First-principles data

Formula	Space group	System	Theory	Remark	Isotropic ²⁷Al hyperfine coupling a [MHz]	Axial ²⁷Al hyperfine coupling b (A∥ = a + 2b) [MHz]
wurtzite AlN	P63mc	Fe on Al's site, charge +1, spin 2, about C3v symmetry, nucleus: Al with 4 N at 1.88 to 1.94 Å, 3.06 Å from the atom with the most spin, mean of 3 alike	HSE06	the isotropic part lacks core polarization	2.72	0.68
alpha-Al2O3	R-3c	interstitial Ta, charge 0, spin 1/2, about C1 symmetry, nucleus: Al with 5 O at 1.79 to 2.05 Å, 2.31 Å from the atom with the most spin	DD-PBE0 on HSE06 geometries	the isotropic part lacks core polarization	-36.4	0.62
gallium mononitride	-	(Li<sub>Ga</sub>–Al<sub>Ga</sub>) defect complex, charge -1, spin 1/2, about C1 symmetry, nucleus: Al with 4 N at 1.83 to 1.92 Å, part of the defect, 3.87 Å from the atom with the most spin	HSE06	the isotropic part lacks core polarization	-1.09	0.31
hafnium(IV) silicate	I4<sub>1</sub>/amd, tetragonal	(Ti<sub>Hf</sub>–Al<sub>Si</sub>) defect complex, charge 0, spin 1/2, about Cs symmetry, nucleus: Al with 4 O at 1.70 to 1.83 Å, part of the defect, 1.83 Å from the atom with the most spin	DD-PBE0 on HSE06 geometries	the isotropic part lacks core polarization	-21.1	1.46
monoclinic zirconium(IV) oxide	-	(Hf<sub>Zr</sub>–Al<sub>Zr</sub>) defect complex, charge 0, spin 1/2, about C1 symmetry, nucleus: Al with 6 O at 1.85 to 2.11 Å, part of the defect, 2.11 Å from the atom with the most spin	PBEsol on HSE06 geometries	a lower, rearranged state exists; the isotropic part lacks core polarization	-15.6	0.51